Relaxed structures from a DFT study of these cases:
- C on As's site with added H near the interface of Al2O3 on As-terminated In0.5Ga0.5As(001)
- C on As's site near the interface of Al2O3 on As-terminated In0.5Ga0.5As(001)

They can include metastable forms and reference structures, such as a clean host or a free molecule. Learned potentials proposed many of the starting structures, and made any amorphous part.

A periodic cell (Al58As55CGa24H5In24O81), relaxed in r2SCAN:
248
Lattice="11.849 0 0 0 11.7451 0 -0.5169 -0.4714 31.2563" pbc="T T T"
As 0.932 0.716 0.224
As 4.134 4.689 0.206
As 7.95 2.058 0.252
As 8.116 7.72 0.261
As 10.636 4.795 0.405
H 5.242 5.709 0.419
As 0.656 6.468 0.51
As 3.464 9.325 0.631
As 9.6 9.678 0.65
In 11.797 2.724 1.577
In 5.783 8.695 1.567
Ga 2.642 11.435 1.611
In 5.718 2.909 1.697
Ga 8.52 -0.023 1.758
Ga 2.616 5.682 1.911
Ga 8.998 5.903 1.863
In 11.683 8.576 1.903
As 4.101 1.269 3.02
As 10.082 1.35 3.123
As 7.383 4.382 3.128
As 4.177 7.159 3.19
As 7.25 10.141 3.219
As 1.414 4.081 3.308
As 1.39 10.1 3.315
As 10.126 7.244 3.524
Ga 8.688 2.788 4.596
Ga 2.845 2.687 4.686
In 5.704 5.684 4.704
Ga 2.802 8.604 4.689
In 5.652 11.63 4.653
In 11.581 11.582 4.687
In 11.712 5.605 4.791
Ga 8.642 8.708 4.779
As 1.421 1.256 6.137
As 7.324 1.312 6.1
As 4.165 4.163 6.176
As 10.024 4.183 6.176
As 1.45 7.144 6.18
As 7.276 7.187 6.176
As 4.125 10.114 6.155
As 10.033 10.132 6.213
In 11.684 2.735 7.621
Ga 2.788 5.658 7.617
Ga 8.659 5.697 7.611
In 11.658 8.611 7.633
Ga 2.757 11.547 7.635
Ga 8.664 11.592 7.627
In 5.768 2.733 7.657
In 5.713 8.665 7.665
As 4.144 1.264 9.104
As 10.064 1.274 9.07
As 1.416 4.227 9.098
As 7.32 4.248 9.117
As 4.124 7.136 9.08
As 10.027 7.147 9.085
As 1.406 10.082 9.107
As 7.33 10.117 9.129
Ga 8.723 2.752 10.516
Ga 2.808 2.769 10.555
In 5.691 5.707 10.599
In 11.601 5.657 10.553
Ga 2.76 8.575 10.552
Ga 8.668 8.597 10.596
In 5.742 11.576 10.618
In 11.653 11.56 10.56
As 1.406 1.334 11.981
As 7.346 1.376 12.022
As 10.061 4.145 12.037
As 1.347 7.121 12.004
As 4.178 10.001 12.002
As 10.068 10.083 12.025
As 4.157 4.197 12.109
As 7.331 7.078 12.093
Ga 2.831 -0.164 13.312
Ga 8.752 -0.089 13.417
Ga 8.549 5.393 13.548
Ga 2.635 5.607 13.478
In 11.622 8.574 13.517
In -0.163 2.743 13.555
In 5.975 2.958 13.64
In 5.787 8.599 13.577
As 4.208 1.291 14.75
C 7.494 4.186 14.791
As 9.913 7.01 14.849
As 1.373 10.266 14.782
As 3.914 7.173 14.875
As 7.403 10.246 14.887
As 10.087 1.293 15.047
As 1.33 4.229 15.138
H 6.926 4.867 15.447
Ga 8.458 2.919 15.982
Ga 8.811 8.731 16.238
Ga 2.753 2.511 16.333
Ga 2.788 8.928 16.27
In 5.635 -0.181 16.37
In 11.474 5.768 16.543
In -0.139 -0.223 16.595
In 5.024 5.959 16.859
As 0.729 7.985 17.495
As 6.538 7.998 17.525
H 8.466 0.491 17.639
As 2.093 0.588 17.745
As 7.323 1.488 17.667
As 4.531 3.556 17.691
As 10.601 9.454 17.892
As 4.631 9.643 17.867
As 9.951 4.508 18.275
H 1.056 7.728 18.954
Al 3.02 3.975 19.439
O 9.616 -0.182 19.703
O 1.426 4.701 19.751
O 6.902 5.932 19.838
O 0.006 2.015 19.949
Al -0.174 3.811 19.855
Al 6.931 7.873 19.918
Al 1.574 1.098 20.046
Al 8.672 5.753 19.975
Al 7.462 1.814 20.123
O 6.953 9.651 20.172
O 4.51 0.374 20.308
O 8.775 7.536 20.406
Al 10.404 1.111 20.473
O 9.122 2.381 20.517
O 3.841 5.194 20.543
Al 8.346 10.718 20.474
O 2.772 2.514 20.574
Al 5.634 10.853 20.596
O 6.078 2.821 20.703
Al 4.49 1.97 20.804
O 7.13 0.224 20.862
Al 5.494 5.781 20.881
Al 2.144 5.875 21.032
O 5.465 7.549 21.091
O 1.157 -0.074 21.261
O 2.647 7.553 21.396
O 11.165 3.885 21.606
O 8.758 5.003 21.616
O 0.399 6.424 21.593
Al 9.852 8.297 21.655
O -0.292 8.935 21.825
O 9.143 9.933 21.852
Al 9.34 3.362 22.017
Al 4.153 8.356 22.006
O 4.756 10.071 22.006
O 10.509 0.795 22.259
Al 0.672 10.445 22.348
O 6.246 5.161 22.411
Al 1.091 7.893 22.374
O 4.4 2.696 22.507
Al 6.184 3.362 22.459
O 2.005 4.814 22.507
O 7.8 2.599 22.65
Al 0.194 5.029 22.63
Al 2.731 3.272 22.826
Al 7.937 5.94 22.925
O 9.306 7.207 22.985
O 1.953 9.437 23.015
Al 9.753 10.918 23.184
Al 11.423 1.897 23.325
O 1.258 2.466 23.326
Al 4.81 11.009 23.57
O 5.903 0.785 23.721
O 10.103 3.037 23.684
O 4.114 7.748 23.711
O 11.424 10.77 23.792
O 8.486 0.066 23.998
Al 7.483 1.521 24.012
O 3.55 0.545 24.12
O 1.241 7.344 24.079
O 7.105 7.11 24.213
O 6.116 3.18 24.313
O -0.391 5.204 24.321
Al 4.653 1.964 24.447
O 8.317 4.895 24.396
O 6.154 10.053 24.366
O 9.08 9.48 24.513
O 3.242 3.332 24.643
Al 8.829 7.76 24.618
Al 2.595 8.604 24.553
Al 5.411 7.216 24.775
O 3.785 9.996 24.84
Al 9.966 4.331 24.909
O -0.033 1.42 25.004
Al 7.741 10.485 24.952
Al 6.688 4.646 25.116
Al 1.519 2.4 25.233
O 5.132 5.513 25.272
Al 0.823 6.136 25.313
Al -0.127 -0.271 25.384
Al 3.034 -0.279 25.669
O 7.906 1.685 25.81
Al 3.621 4.65 25.828
O 2.476 5.917 25.935
O 1.364 10.755 25.916
O 9.588 6.997 25.952
Al 5.342 9.875 25.985
O 2.469 1.316 26.291
O 4.957 1.98 26.267
O 0.98 3.687 26.262
O 5.346 8.117 26.309
O 2.255 8.456 26.313
O 10.328 0.052 26.477
O 9.866 3.48 26.453
Al 9.542 1.686 26.595
O 7.137 10.275 26.589
Al 6.569 2.339 26.78
O 6.822 4.104 26.761
O 0.308 6.737 26.903
O 4.428 11.125 26.879
Al 10.593 7.57 27.25
O 11.16 9.267 27.264
Al 1.154 9.571 27.334
Al 3.513 2.05 27.545
O 3.53 3.871 27.458
Al 2.156 6.999 27.474
Al 1.111 3.667 27.995
Al 5.22 7.633 28.042
Al 10.645 10.842 27.989
O 3.849 6.537 28.239
Al 9.703 3.717 28.311
Al 7.714 10.026 28.254
O 9.394 1.94 28.368
O 6.915 2.036 28.445
Al 6.767 4.86 28.355
O 6.603 6.596 28.419
O 8.43 8.47 28.363
O 0.49 11.147 28.362
O 1.87 2.144 28.63
Al 4.767 11.226 28.647
O 11.363 4.114 28.697
O 1.694 5.309 28.704
O 1.787 8.46 28.654
O 9.07 11.122 28.724
O 8.476 4.925 28.762
O 10.358 6.767 28.839
O 4.717 9.168 28.782
O 4.472 1.348 28.902
Al 3.631 4.905 28.985
O 6.564 11.177 29.005
Al 8.454 6.867 29.1
Al 8.016 0.811 29.214
O 5.438 4.112 29.228
O 2.994 11.048 29.193
Al 1.569 0.467 29.357
Al -0.073 5.743 29.359
Al 3.073 9.283 29.587
Al 5.68 2.366 29.717
H 9.516 9.413 30.48

A periodic cell (Al58As55CGa24H5In24O81), relaxed in r2SCAN:
248
Lattice="11.849 0 0 0 11.7451 0 -0.5169 -0.4714 31.2563" pbc="T T T"
As 0.925 0.705 0.215
As 4.127 4.678 0.198
As 7.952 2.06 0.257
As 8.105 7.708 0.253
As 10.613 4.765 0.395
H 5.234 5.694 0.434
As 0.633 6.439 0.508
As 3.45 9.306 0.623
As 9.588 9.664 0.651
In 11.777 2.699 1.576
In 5.767 8.676 1.565
Ga 2.624 11.411 1.609
In 5.701 2.885 1.691
Ga 8.506 11.706 1.755
Ga 2.598 5.655 1.904
Ga 8.978 5.879 1.854
In 11.664 8.548 1.902
As 4.083 1.243 3.015
As 10.064 1.326 3.125
As 7.36 4.358 3.126
As 4.157 7.132 3.185
As 7.235 10.12 3.215
As 1.395 4.055 3.303
As 1.37 10.072 3.311
As 10.103 7.216 3.519
Ga 8.662 2.761 4.593
In 5.628 11.599 4.649
Ga 2.821 2.655 4.681
In 5.675 5.651 4.704
Ga 2.778 8.57 4.685
In 11.556 11.546 4.685
In 11.687 5.574 4.784
Ga 8.619 8.678 4.776
As 1.397 1.221 6.131
As 7.299 1.28 6.096
As 4.103 10.078 6.148
As 4.133 4.129 6.178
As 10 4.151 6.171
As 1.423 7.11 6.176
As 7.255 7.152 6.171
As 10.009 10.098 6.214
In 11.655 2.696 7.612
Ga 2.746 5.615 7.621
Ga 8.637 5.664 7.608
In 11.63 8.571 7.632
Ga 2.729 11.505 7.626
Ga 8.636 11.559 7.624
In 5.737 2.695 7.654
In 5.684 8.622 7.657
As 4.109 1.22 9.095
As 10.039 1.238 9.068
As 1.365 4.186 9.107
As 7.295 4.211 9.105
As 4.092 7.091 9.07
As 10.01 7.102 9.092
As 1.381 10.04 9.102
As 7.306 10.07 9.118
Ga 2.756 2.71 10.546
Ga 8.707 2.732 10.509
Ga 2.727 8.522 10.545
In 11.55 5.6 10.596
In 5.656 5.658 10.586
Ga 8.646 8.554 10.591
In 5.703 11.517 10.596
In 11.625 11.516 10.555
As 1.358 1.288 11.994
As 7.337 1.309 11.974
As 1.339 7.058 12.015
As 4.138 9.954 11.988
As 10.048 10.035 12.022
As 4.114 4.138 12.077
As 9.967 4.124 12.094
As 7.28 7.047 12.076
Ga 2.777 11.505 13.304
Ga 8.74 -0.12 13.405
Ga 2.653 5.567 13.5
In 11.59 8.502 13.504
In -0.202 2.728 13.566
In 5.911 2.835 13.555
Ga 8.375 5.365 13.61
In 5.735 8.551 13.562
As 4.169 1.199 14.735
As 9.873 6.928 14.834
As 1.379 10.143 14.787
As 7.388 10.206 14.847
C 7.257 4.191 14.851
As 4.044 7.003 14.944
As 10.028 1.288 15.046
As 1.342 4.161 15.155
Ga 8.292 2.89 15.939
In 5.593 5.116 15.994
Ga 8.85 8.717 16.167
Ga 2.813 8.775 16.273
In 5.625 -0.236 16.36
Ga 2.755 2.392 16.368
In 11.46 5.702 16.528
In -0.161 11.469 16.564
H 6.057 6.752 17.311
As 0.705 7.923 17.484
H 8.498 0.482 17.609
As 6.62 8.158 17.564
As 7.308 1.422 17.679
As 4.536 3.402 17.71
As 2.055 0.478 17.751
As 10.584 9.413 17.859
As 4.574 9.615 17.866
As 9.938 4.509 18.3
H 0.996 7.653 18.947
Al 3.028 4.024 19.383
O 9.651 -0.166 19.701
O 1.433 4.738 19.734
O 6.916 5.992 19.816
O 0.024 2.045 19.937
Al -0.163 3.842 19.855
Al 1.585 1.116 20.031
Al 8.686 5.788 19.972
Al 6.958 7.916 19.957
Al 7.484 1.833 20.127
O 6.97 9.7 20.18
O 4.563 0.406 20.296
O 8.788 7.572 20.426
Al 10.428 1.137 20.468
O 9.142 2.399 20.52
O 2.781 2.535 20.497
O 3.856 5.231 20.5
Al 8.382 10.749 20.483
Al 4.505 2.026 20.721
O 6.111 2.858 20.683
Al 5.682 10.909 20.653
O 7.179 0.257 20.91
Al 5.505 5.815 20.854
Al 2.161 5.901 21.014
O 5.482 7.585 21.097
O 1.172 -0.039 21.268
O 2.665 7.578 21.393
O 11.184 3.903 21.612
O 8.767 5.03 21.612
O 0.415 6.448 21.591
Al 9.875 8.32 21.671
O -0.27 8.959 21.823
O 9.166 9.956 21.86
Al 9.35 3.389 22.015
Al 4.164 8.388 22.008
O 4.774 10.104 22.019
O 10.527 0.821 22.258
Al 0.692 10.471 22.347
Al 6.186 3.389 22.44
O 6.253 5.191 22.388
Al 1.111 7.915 22.369
O 4.404 2.726 22.46
O 2.03 4.841 22.492
O 7.808 2.632 22.649
Al 0.217 5.052 22.627
Al 2.754 3.305 22.83
Al 7.946 5.964 22.922
O 9.324 7.226 22.993
O 1.975 9.461 23.01
Al 9.773 10.953 23.183
Al 11.441 1.932 23.315
O 1.277 2.503 23.323
Al 4.82 11.039 23.581
O 5.914 0.812 23.719
O 10.112 3.061 23.684
O 4.127 7.776 23.712
O 11.44 10.789 23.792
O 8.501 0.09 23.999
Al 7.496 1.545 24.003
O 3.562 0.572 24.125
O 1.255 7.37 24.076
O 7.115 7.136 24.208
O 6.111 3.211 24.297
O -0.374 5.225 24.318
Al 4.668 1.988 24.445
O 8.324 4.917 24.394
O 6.167 10.082 24.371
O 9.092 9.5 24.52
O 3.264 3.356 24.638
Al 8.839 7.781 24.622
Al 2.609 8.629 24.552
Al 5.423 7.241 24.774
O 3.798 10.022 24.844
Al 9.976 4.357 24.907
O -0.014 1.442 24.991
Al 7.756 10.509 24.955
Al 6.695 4.664 25.113
Al 1.533 2.421 25.229
O 5.144 5.539 25.273
Al 0.834 6.163 25.31
Al -0.112 -0.246 25.379
Al 3.045 -0.255 25.673
O 7.913 1.71 25.804
Al 3.634 4.673 25.828
O 2.486 5.937 25.932
O 1.377 10.775 25.914
O 9.597 7.012 25.953
Al 5.356 9.9 25.989
O 2.48 1.339 26.292
O 4.969 1.999 26.265
O 0.995 3.704 26.262
O 5.357 8.141 26.31
O 2.267 8.476 26.312
O 10.343 0.08 26.474
O 9.877 3.503 26.451
Al 9.55 1.71 26.591
O 7.15 10.299 26.592
Al 6.579 2.355 26.783
O 6.828 4.119 26.757
O 0.319 6.76 26.901
O 4.437 11.146 26.884
Al 10.602 7.591 27.25
O 11.169 9.288 27.262
Al 1.163 9.59 27.33
Al 3.524 2.07 27.546
O 3.543 3.891 27.457
Al 2.166 7.018 27.473
Al 1.122 3.683 27.994
Al 5.23 7.653 28.04
Al 10.658 10.866 27.986
O 3.859 6.555 28.238
Al 9.713 3.736 28.313
Al 7.727 10.044 28.255
O 9.402 1.958 28.365
O 6.925 2.055 28.448
Al 6.775 4.878 28.35
O 6.612 6.614 28.409
O 8.44 8.486 28.364
O 0.505 11.167 28.356
O 1.882 2.161 28.634
O -0.476 4.131 28.694
O 1.703 5.33 28.701
O 1.795 8.48 28.651
O 9.082 11.14 28.723
Al 4.777 11.244 28.652
O 8.484 4.945 28.754
O 10.369 6.784 28.838
O 4.726 9.186 28.785
O 4.482 1.366 28.902
Al 3.641 4.923 28.984
O 6.575 11.193 29.007
Al 8.461 6.881 29.095
Al 8.025 0.828 29.215
O 5.448 4.133 29.23
O 3.007 11.065 29.204
Al 1.58 0.483 29.36
Al -0.061 5.76 29.352
Al 3.081 9.298 29.588
Al 5.687 2.386 29.72
H 9.507 9.404 30.482

A periodic cell (Al58As55CGa24H5In24O81, charge +1, net moment 1 μB), relaxed in r2SCAN:
248
Lattice="11.849 0 0 0 11.7451 0 -0.5169 -0.4714 31.2563" pbc="T T T"
As 0.933 0.732 0.237
As 7.939 2.056 0.229
As 4.125 4.682 0.191
As 8.15 7.702 0.269
As 10.644 4.823 0.396
H 5.214 5.727 0.386
As 0.659 6.496 0.463
As 9.6 9.69 0.635
As 3.995 9.919 0.644
In 11.796 2.761 1.576
Ga 8.534 0.002 1.747
In 5.747 2.959 1.677
In 5.971 8.611 1.702
Ga 2.623 11.65 1.748
Ga 2.586 5.667 1.864
Ga 9.034 5.918 1.888
In 11.677 8.591 1.882
As 4.155 1.373 3.091
As 10.089 1.385 3.112
As 7.404 4.418 3.123
As 4.122 7.21 3.12
As 1.414 4.111 3.316
As 1.419 10.108 3.276
As 7.323 10.193 3.283
As 10.155 7.279 3.537
Ga 8.708 2.824 4.608
Ga 2.865 2.768 4.728
In 5.729 5.758 4.664
Ga 2.821 8.659 4.705
In 11.613 11.626 4.664
In 5.679 11.664 4.692
In 11.733 5.643 4.811
Ga 8.703 8.754 4.825
As 1.444 1.295 6.132
As 7.353 1.357 6.113
As 10.043 4.216 6.182
As 4.198 4.254 6.171
As 1.478 7.187 6.183
As 7.295 7.235 6.172
As 4.146 10.148 6.168
As 10.095 10.185 6.229
Ga 8.7 -0.109 7.641
In 11.705 2.768 7.633
Ga 2.816 5.715 7.639
Ga 8.673 5.731 7.617
Ga 2.776 11.591 7.648
In 5.792 2.794 7.658
In 5.741 8.703 7.686
In 11.696 8.653 7.659
As 4.169 1.314 9.097
As 10.089 1.315 9.085
As 1.441 4.268 9.096
As 7.342 4.29 9.128
As 4.152 7.179 9.098
As 10.047 7.185 9.082
As 1.437 10.126 9.124
As 7.361 10.162 9.133
Ga 8.743 2.791 10.534
In -0.175 -0.149 10.579
In 5.769 -0.12 10.624
Ga 2.832 2.81 10.565
In 5.712 5.743 10.621
In 11.62 5.693 10.559
Ga 2.788 8.618 10.572
Ga 8.694 8.635 10.61
As 1.431 1.371 11.986
As 7.367 1.417 12.038
As 10.086 4.181 12.047
As 1.368 7.157 12.005
As 4.211 10.041 12.008
As 10.089 10.121 12.039
As 4.184 4.226 12.122
As 7.36 7.113 12.101
Ga 2.855 -0.129 13.317
Ga 8.774 -0.048 13.44
Ga 2.654 5.639 13.48
In -0.202 8.608 13.528
In -0.145 2.769 13.567
Ga 8.576 5.427 13.566
In 5.814 8.629 13.588
In 6.005 2.996 13.674
As 4.226 1.321 14.757
C 7.524 4.227 14.817
As 1.402 10.296 14.789
As 9.939 7.047 14.858
As 3.938 7.197 14.876
As 7.426 10.274 14.899
As 10.104 1.336 15.069
As 1.352 4.259 15.139
H 6.959 4.922 15.462
Ga 8.503 2.989 16.044
Ga 2.764 2.535 16.336
Ga 8.835 8.761 16.254
Ga 2.806 8.944 16.277
In 5.648 -0.159 16.373
In 11.493 5.787 16.545
In -0.12 -0.196 16.598
In 5.03 5.967 16.867
As 0.751 8 17.5
As 6.553 8.005 17.524
H 8.473 0.509 17.633
As 7.33 1.504 17.659
As 4.53 3.562 17.71
As 2.113 0.613 17.754
As 10.631 9.478 17.906
As 4.655 9.659 17.871
As 9.941 4.499 18.241
H 1.089 7.751 18.958
Al 2.995 3.955 19.445
O 9.576 -0.217 19.699
O 1.397 4.673 19.747
Al -0.197 3.772 19.838
O 6.874 5.907 19.83
O -0.017 1.976 19.947
Al 6.908 7.847 19.92
Al 8.643 5.725 19.959
Al 1.559 1.071 20.059
Al 7.439 1.788 20.111
O 6.923 9.618 20.19
O 4.462 0.352 20.311
O 8.757 7.505 20.397
Al 10.376 1.072 20.463
O 9.104 2.349 20.502
Al 8.307 10.691 20.481
O 2.745 2.51 20.634
O 3.812 5.17 20.553
Al 5.588 10.82 20.571
O 6.059 2.801 20.694
O 7.086 0.199 20.844
Al 4.478 1.947 20.803
Al 5.469 5.752 20.88
Al 2.113 5.85 21.036
O 5.438 7.517 21.092
O 1.144 -0.109 21.264
O 2.617 7.526 21.409
O 11.135 3.861 21.584
O 8.732 4.971 21.598
O 0.371 6.399 21.601
Al 9.831 8.267 21.648
O -0.315 8.906 21.837
O 9.118 9.9 21.85
Al 9.319 3.331 21.999
Al 4.126 8.324 22.008
O 4.719 10.041 21.997
O 10.485 0.752 22.248
O 6.227 5.132 22.409
Al 1.063 7.859 22.395
Al 0.655 10.412 22.351
O 4.396 2.657 22.511
Al 6.17 3.334 22.452
O 1.971 4.773 22.5
O 7.781 2.563 22.637
Al 0.165 4.993 22.618
Al 2.698 3.213 22.752
Al 7.92 5.909 22.91
O 9.283 7.175 22.977
O 1.922 9.402 23.039
Al 9.736 10.883 23.179
Al 11.399 1.85 23.315
O 1.233 2.415 23.303
Al 4.785 10.974 23.559
O 5.882 0.745 23.723
O 10.084 2.998 23.663
O 4.088 7.718 23.716
O 11.407 10.751 23.795
O 8.464 0.029 23.988
Al 7.464 1.484 23.997
O 3.526 0.508 24.111
O 1.217 7.304 24.104
O 7.086 7.07 24.214
O 6.105 3.146 24.31
O 11.433 5.167 24.312
Al 4.627 1.935 24.421
O 8.303 4.862 24.378
O 6.126 10.009 24.355
O 9.058 9.445 24.514
O 3.21 3.296 24.615
Al 8.807 7.726 24.61
Al 2.569 8.564 24.57
Al 5.391 7.185 24.768
O 3.758 9.961 24.848
Al 9.944 4.291 24.884
Al 7.713 10.449 24.937
O -0.059 1.405 25.009
Al 6.672 4.624 25.095
Al 1.508 2.385 25.202
O 5.111 5.481 25.261
Al 0.81 6.064 25.32
Al -0.14 -0.29 25.381
Al 3.008 -0.307 25.662
O 7.894 1.654 25.793
Al 3.601 4.612 25.796
O 2.475 5.896 25.938
O 9.563 6.969 25.95
O 1.34 10.729 25.94
Al 5.316 9.846 25.974
O 0.971 3.686 26.231
O 2.441 1.293 26.275
O 4.932 1.95 26.251
O 5.328 8.086 26.307
O 2.234 8.431 26.348
O 9.852 3.448 26.433
O 10.311 0.017 26.472
Al 9.53 1.653 26.573
O 7.107 10.257 26.579
Al 6.55 2.315 26.744
O 6.81 4.078 26.743
O 0.295 6.683 26.918
O 4.404 11.096 26.877
Al 10.585 7.534 27.229
O 11.145 9.228 27.274
O 3.511 3.841 27.438
Al 1.131 9.544 27.354
Al 3.496 2.022 27.517
Al 2.147 6.956 27.475
Al 1.095 3.642 27.968
Al 5.212 7.596 28.03
Al 10.614 10.806 27.979
Al 7.678 10.01 28.244
Al 9.686 3.691 28.277
Al 6.752 4.818 28.339
O 3.835 6.51 28.252
O 9.375 1.914 28.35
O 6.89 2.008 28.414
O 6.589 6.555 28.418
O 8.376 8.453 28.377
O 0.45 11.113 28.39
O 1.843 2.118 28.611
Al 4.746 11.214 28.635
O 11.344 4.091 28.672
O 1.685 5.275 28.691
O 1.763 8.416 28.702
O 9.041 11.098 28.716
O 8.46 4.89 28.755
O 10.324 6.745 28.821
O 4.697 9.123 28.784
O 4.438 1.322 28.895
Al 3.619 4.867 28.961
O 6.535 11.16 29.003
Al 8.428 6.837 29.065
Al 8 0.797 29.185
O 5.417 4.078 29.213
O 2.96 11.013 29.171
Al 1.544 0.451 29.341
Al -0.091 5.727 29.307
Al 3.063 9.255 29.557
Al 5.663 2.334 29.688
H 9.496 9.406 30.458

A periodic cell (Al58As55CGa24H5In24O81, charge +2), relaxed in r2SCAN:
248
Lattice="11.849 0 0 0 11.7451 0 -0.5169 -0.4714 31.2563" pbc="T T T"
As 7.942 2.065 0.212
As 4.116 4.696 0.167
As 0.59 6.512 0.223
As 8.285 7.778 0.204
As 0.935 0.711 0.279
As 10.621 4.801 0.304
H 5.201 5.742 0.369
As 9.712 9.776 0.608
As 3.742 9.517 0.917
In 6.195 8.851 1.443
In -0.021 2.812 1.556
In 5.695 2.964 1.611
Ga 8.581 0.071 1.734
Ga 2.459 5.76 1.661
Ga 9.09 5.928 1.839
In 11.745 8.56 1.799
Ga 2.561 11.606 1.848
As 3.871 7.616 2.626
As 7.389 4.454 3.012
As 4.147 1.379 3.058
As 10.085 1.494 3.094
As 1.436 4.224 3.248
As 1.26 10.182 3.338
As 7.367 10.274 3.262
As 10.178 7.316 3.479
Ga 2.863 2.837 4.643
Ga 8.688 2.897 4.598
Ga 2.737 8.755 4.647
In 5.681 -0.033 4.675
In 11.539 0.024 4.713
In 5.927 5.758 4.724
In 11.734 5.689 4.787
Ga 8.76 8.821 4.769
As 1.457 1.396 6.102
As 7.34 1.419 6.088
As 4.18 4.369 6.078
As 1.478 7.242 6.144
As 4.127 10.191 6.116
As 10.036 4.279 6.162
As 7.341 7.364 6.172
As 10.079 10.252 6.234
Ga 2.779 -0.085 7.61
Ga 8.678 -0.048 7.645
In 11.702 2.835 7.629
In 5.784 2.887 7.615
Ga 2.811 5.799 7.623
Ga 8.693 5.791 7.624
In 11.711 8.72 7.639
In 5.713 8.785 7.68
As 4.167 1.394 9.052
As 10.088 1.369 9.069
As 1.446 4.338 9.074
As 7.338 4.354 9.107
As 4.156 7.236 9.087
As 10.059 7.258 9.068
As 1.446 10.198 9.097
As 7.343 10.225 9.128
Ga 8.74 2.843 10.523
In -0.176 -0.097 10.572
In 5.756 -0.042 10.611
Ga 2.829 2.869 10.551
In 5.712 5.797 10.622
In 11.623 5.755 10.555
Ga 2.787 8.682 10.559
Ga 8.689 8.694 10.606
As 1.433 1.425 11.971
As 7.366 1.473 12.03
As 10.087 4.233 12.029
As 1.372 7.218 11.993
As 4.21 10.103 11.99
As 10.09 10.17 12.031
As 4.184 4.272 12.113
As 7.365 7.163 12.092
Ga 2.852 -0.08 13.312
Ga 8.77 -0.004 13.436
Ga 2.653 5.688 13.472
In -0.205 8.652 13.531
In -0.147 2.816 13.559
Ga 8.583 5.47 13.566
In 5.811 8.679 13.576
In 6.003 3.041 13.681
As 4.225 1.36 14.756
C 7.528 4.269 14.816
As 1.406 10.339 14.784
As 9.944 7.082 14.862
As 3.942 7.239 14.865
As 7.423 10.312 14.894
As 10.105 1.378 15.059
As 1.35 4.303 15.129
H 6.969 4.969 15.46
Ga 8.508 3.03 16.051
Ga 2.76 2.577 16.333
Ga 8.829 8.796 16.255
Ga 2.805 8.978 16.276
In 5.645 -0.126 16.375
In -0.122 -0.16 16.591
In 11.491 5.814 16.558
In 5.023 5.999 16.86
As 0.753 8.032 17.496
As 6.557 8.022 17.531
H 8.473 0.535 17.619
As 2.11 0.65 17.749
As 7.331 1.531 17.654
As 4.52 3.598 17.711
As 10.631 9.513 17.9
As 4.663 9.682 17.872
As 9.95 4.497 18.249
H 1.099 7.799 18.954
Al 2.986 3.945 19.463
O 9.55 -0.232 19.704
O 1.386 4.658 19.781
O 6.858 5.891 19.844
Al -0.204 3.755 19.869
Al 6.893 7.824 19.933
O -0.025 1.957 19.965
Al 8.63 5.704 19.966
Al 1.556 1.055 20.069
Al 7.431 1.771 20.111
O 6.903 9.589 20.215
O 4.426 0.322 20.328
O 8.75 7.484 20.391
Al 10.365 1.051 20.465
O 9.097 2.332 20.512
Al 8.284 10.671 20.487
O 3.8 5.145 20.585
Al 5.558 10.79 20.569
O 2.742 2.497 20.653
O 6.045 2.777 20.703
O 7.059 0.181 20.83
Al 4.468 1.916 20.819
Al 5.456 5.726 20.899
Al 2.098 5.82 21.078
O 5.42 7.49 21.115
O 1.143 -0.139 21.263
O 2.591 7.494 21.451
O 11.134 3.831 21.621
O 8.719 4.94 21.603
Al 9.818 8.242 21.645
O 0.354 6.357 21.666
O -0.324 8.874 21.839
O 9.109 9.877 21.849
Al 9.314 3.306 22.014
Al 4.105 8.291 22.035
O 4.696 10.008 22.008
O 10.481 0.723 22.251
Al 0.655 10.378 22.346
O 6.217 5.099 22.429
Al 1.033 7.826 22.441
O 4.394 2.611 22.531
Al 6.161 3.299 22.463
O 1.978 4.748 22.544
O 7.775 2.536 22.646
Al 0.171 4.947 22.681
Al 2.697 3.18 22.759
Al 7.907 5.87 22.919
O 9.253 7.147 22.967
O 1.911 9.37 23.063
Al 9.743 10.871 23.159
Al 11.401 1.824 23.315
O 1.232 2.389 23.306
Al 4.774 10.935 23.566
O 5.884 0.7 23.728
O 10.08 2.965 23.684
O 4.062 7.686 23.75
O 11.401 10.704 23.793
O 8.46 -0.012 23.979
Al 7.467 1.445 23.996
O 3.522 0.456 24.136
O 1.143 7.319 24.182
O 6.093 3.107 24.327
O 7.073 7.025 24.254
Al 4.625 1.885 24.428
O 8.29 4.828 24.393
O 11.432 5.128 24.38
O 6.107 9.959 24.365
O 9.05 9.406 24.53
O 3.207 3.237 24.633
Al 8.808 7.689 24.603
Al 2.544 8.541 24.599
Al 5.374 7.158 24.796
Al 9.927 4.254 24.908
O 3.753 9.918 24.881
Al 7.701 10.41 24.916
O -0.041 1.342 24.99
Al 6.643 4.601 25.095
Al 1.518 2.317 25.214
O 5.072 5.452 25.277
Al -0.13 -0.347 25.376
Al 0.719 6.104 25.419
Al 3.002 -0.364 25.691
O 7.92 1.618 25.786
Al 3.554 4.571 25.799
O 9.647 6.945 25.903
O 2.399 5.838 25.971
Al 5.309 9.814 25.993
O 1.337 10.654 25.954
O 2.444 1.223 26.305
O 4.953 1.835 26.252
O 0.983 3.567 26.288
O 5.329 8.06 26.349
O 2.226 8.36 26.385
O 10.366 0.008 26.512
O 9.841 3.418 26.458
Al 9.547 1.627 26.585
O 7.107 10.247 26.571
Al 6.563 2.265 26.721
O 6.787 4.037 26.741
O 4.351 10.978 26.972
O 0.248 6.625 27.137
Al 10.352 7.66 27.319
O 11.169 9.236 27.33
O 3.567 3.762 27.42
Al 1.156 9.482 27.397
Al 3.535 1.944 27.517
Al 2.202 6.901 27.512
Al 1.115 3.531 28.013
Al 10.701 10.835 28.024
Al 5.216 7.553 28.063
O 3.874 6.435 28.246
O 8.533 8.378 28.167
Al 7.756 9.954 28.191
Al 9.697 3.654 28.309
Al 6.749 4.779 28.332
O 6.907 1.913 28.383
O 9.4 1.868 28.375
O 6.616 6.534 28.437
O 0.558 11.062 28.445
O 11.362 4.078 28.64
O 1.904 2.04 28.673
O 1.758 5.175 28.666
O 9.09 11.047 28.723
Al 4.772 11.107 28.718
O 8.445 4.839 28.753
O 10.244 6.706 28.826
O 1.814 8.357 28.75
O 4.465 1.232 28.907
Al 3.634 4.783 28.94
Al -0.043 5.804 28.944
O 4.713 9.02 28.924
Al 8.421 6.786 29.044
O 6.585 11.037 29.028
Al 8.03 0.741 29.183
O 5.441 4.011 29.216
Al 1.635 0.385 29.439
O 3.053 10.911 29.445
Al 5.695 2.265 29.656
Al 3.085 9.127 29.704
H 9.605 9.5 30.431
